{"compound": "TiMo2NiP4", "space_group": "P-3m1", "method": "r2SCAN meta-GGA", "atomic volume [Å³ per atom]": 14.1}
{"compound": "ZrCoPtZn", "space_group": "F-43m", "method": "r2SCAN meta-GGA", "atomic volume [Å³ per atom]": 15.4}
{"compound": "orthorhombic CaTi2IrO8", "space_group": "Cmmm", "method": "r2SCAN meta-GGA", "atomic volume [Å³ per atom]": 11.4}
{"compound": "hexagonal SrAlGe", "space_group": "P63/mmc", "method": "r2SCAN meta-GGA", "atomic volume [Å³ per atom]": 25.5}
{"compound": "tetragonal La5SbTe4", "space_group": "I4/mmm", "method": "r2SCAN+rVV10", "atomic volume [Å³ per atom]": 33.9}
{"compound": "tetragonal LaPd4In8", "space_group": "I4/mmm", "method": "r2SCAN meta-GGA", "atomic volume [Å³ per atom]": 20.7}
{"compound": "tetragonal Mg3Pd4Ga", "space_group": "I4/mmm", "method": "r2SCAN meta-GGA", "atomic volume [Å³ per atom]": 15.3}
{"compound": "monoclinic La6SbAs3Te2", "space_group": "C2/m", "method": "r2SCAN+rVV10", "atomic volume [Å³ per atom]": 31.6}
{"compound": "hexagonal Mn3InSb5", "space_group": "P6/mmm", "method": "r2SCAN meta-GGA", "atomic volume [Å³ per atom]": 24.5}
{"compound": "orthorhombic RaCeS3", "space_group": "Pnma", "method": "r2SCAN+rVV10", "atomic volume [Å³ per atom]": 29.1}
{"compound": "orthorhombic HoAgSe2", "space_group": "P212121", "method": "r2SCAN meta-GGA", "atomic volume [Å³ per atom]": 24.6}
{"compound": "tetragonal Bi2ZnVO6", "space_group": "P4mm", "method": "r2SCAN+U", "atomic volume [Å³ per atom]": 13.4}